[r2SCAN] single He atom inserted into amorphous Ti35Si22N43, in one cell, at the most stable site, with nearby atoms N 2.35, Ti 2.42, N 2.45, N 2.46, Si 2.57, N 2.61, Ti 3.02, Ti 3.07 Å away (remark: a most stable site has a host atom moved to another place, and a lower one may have been missed; a learned potential made the glass): lowest of the three He vibrational frequencies with host atoms fixed = 173 cm⁻¹, median of the three helium vibration frequencies in the frozen-host approximation = 294 cm⁻¹, wavenumber of the highest of three localised helium modes in a rigid host = 527 cm⁻¹